First-principles data

| crystal | symmetry | case | method | remark | result |
|---|---|---|---|---|---|
| Fe4CoNi15 | P4/mmm | -1% uniaxial strain along [110] | PBEsol | - | cell length a 3.462 angstrom; unit-cell parameter c 17.57 angstrom; ρ 9.169 g/cm3; average distance from each atom to its closest neighbor 2.436 angstrom; shortest bond length from Ni to its first coordination sphere 2.436 angstrom; first-shell Ni bond distance (max.) 2.470 angstrom |
| HgHfN2 (mercury hafnium nitride) | P3m1 | - | PBEsol | doubtful: two programs disagree under PBEsol | heat of formation -0.64 eV/atom |
| Fe8GaN4 (iron gallium nitride) | I4/m | - | r2SCAN | - | magnetic moment 0.83 Bohr magnetons per atom |
| Sr-Pt-Cu-Sn compound Sr2Pt3CuSn4 | P-4m2 | - | r2SCAN+rVV10 | - | DOS within ~0.2 eV of EF 0.408 states/eV per atom |
| CdH12TeO9 | R3 | on the lattice of MgH12TeO9 | MACE-MPA-0 (machine-learned potential) | - | C44 8.16 GPa; Poisson's ratio νH in the Hill approximation 0.350; longitudinal sound speed in the polycrystalline material 4.454 km/s; transverse sound velocity vt of the polycrystalline aggregate 2.142 km/s; Debye temperature ΘD from the average sound velocity 341.7 K |
| Cd3ZnS2Te2 | R3m | (0001) in-plane biaxial strain of -1% | HSE06 | - | calculated band gap 0.91 eV |
| TaMn2P2 (tantalum manganese phosphide) | I4/mmm | - | SevenNet-l3i5 (machine-learned potential) | doubtful: it relaxed to a cell whose proportions differ from the given one's by over 8% | average volume per atom 13.1 Å3/atom |
| C10H10F2CdN6O2 | P-1 | - | HSE06+D3(BJ) | - | calculated Eg^dir 4.309 eV |
| V4Se7S | P3m1 | spins antiparallel between neighbouring (0001) planes | r2SCAN+D3(BJ) | - | magnetic moment 0.00 Bohr magnetons per atom |
| Mg-Zr-Co compound MgZrCo2 | Fm-3m | - | OFR2 | doubtful: it includes the strain energy of another functional's geometry | heat of formation -0.17 eV/atom |
| Mn-Pt-Pd-Cu compound MnPtPdCu | F-43m | - | r2SCAN | not the ground state | heat of formation -0.42 eV/atom |
| ZrSnPtSe3Te3 | Cm | (100) in-plane biaxial strain of +0.8% | r2SCAN+D3(BJ) | - | cell length a 37.25 angstrom; b lattice parameter 3.917 angstrom; unit-cell parameter c 6.769 angstrom; ρ 7.007 g/cm3; average distance from each atom to its closest neighbor 2.696 angstrom; shortest bond length from Pt to its first coordination sphere 2.527 angstrom |